{"compound": "Nb3Fe8Ir", "space_group": "P3m1, #156", "method": "r2SCAN meta-GGA", "magnetization M [μB per atom]": 1.52}
{"compound": "Sc5HfZn6", "space_group": "Cmmm, #65", "method": "r2SCAN meta-GGA", "magnetization M [μB per atom]": 0.10}
{"compound": "Ag5Cu2F12", "space_group": "Cm, #8", "method": "r2SCAN+U", "magnetization M [μB per atom]": 0.00}
{"compound": "Ba2TiAs3", "space_group": "Cmcm, #63", "method": "r2SCAN+rVV10", "magnetization M [μB per atom]": 0.00}
{"compound": "FeP3", "space_group": "Im-3, #204", "method": "r2SCAN meta-GGA", "magnetization M [μB per atom]": 0.23}
{"compound": "CaFe3O5", "space_group": "Cmcm, #63", "method": "r2SCAN+U", "magnetization M [μB per atom]": 0.00}
{"compound": "Hf2CrGe2", "space_group": "P4/mbm, #127", "method": "r2SCAN meta-GGA", "magnetization M [μB per atom]": 0.00}
{"compound": "ScMn3P2", "space_group": "C2/m, #12", "method": "r2SCAN meta-GGA", "magnetization M [μB per atom]": 0.00}